First-principles data

We ran DD-PBE0 on HSE06 geometries on Si incorporated on the Hf sublattice next to Sn incorporated on the Hf sublattice in monoclinic hafnia (P2$_1$/c, #14) (charge +1, spin 1/2, about C1 symmetry, nucleus: Hf with 7 O at 2.04 to 2.21 Å, 2.18 Å from the atom with the most spin) and found that its net spin on the atom (in its Voronoi cell) is -0.011 electrons.

When F incorporated on the O sublattice next to Y incorporated on the Zr sublattice in zircon (ZrSiO$_4$) (charge +1, spin 1/2, about C1 symmetry, nucleus: Y with 7 O at 2.15 to 2.62 Å and 1 F at 2.34 Å, part of the defect, 2.62 Å from the atom with the most spin) is calculated with PBEsol on HSE06 geometries, the net spin on the atom (in its Voronoi cell) is 0.002 electrons.